Simulation summary

r2SCAN meta-GGA predicts that Va(N) (q = 0) (next to 4 Nb and 2 Ta) in TaNb3N4 (Amm2, orthorhombic) (relative to the pure elements, supercell of 24 atoms) has a defect formation energy of 4.88 eV.
r2SCAN+rVV10+SOC predicts that a CaAuAs(11-20) slab (P-6m2, hexagonal) (19.5 Å thick film) has a density of states within about 0.2 eV of the Fermi level of 0.229 states/eV per atom.
DFT (PBEsol) gives Sr5TaSb3O15 (P3m1, trigonal) a hole mass (harmonic mean over directions) of 1.524 m_e.
OFR2 gives Va(Ti) (q = 0) (site 4 of 4) in Ti9ZnIn2 (P4/mmm, tetragonal) (relative to the pure elements, supercell of 24 atoms) (remark: doubtful: it includes the strain energy of another functional's geometry) a defect formation energy of 2.09 eV.
MACE-MPA-0 (machine-learned potential) predicts that KAlTi2O6 (C2/c, monoclinic) has a bulk modulus of 68 GPa.
r2SCAN meta-GGA predicts that a (100)-cut slab of Fr2SnI4 (≈12-Å-thick layer, indices in the ordered crystal's lattice basis) has an electron affinity of 3.19 eV.
DFT (PBEsol) predicts that In(i) (q = 0) in CsYIn2Br6 (R3, rhombohedral) (30-atom supercell) has a net spin moment of the cell of 1 μB and a largest spin moment on one atom of 0.175 μB.
HSE06 hybrid DFT predicts that an Y2ScN3(11-20) slab (P-3m1, trigonal) (6.7 Å thick film) has a surface energy of 2.19 J/m2.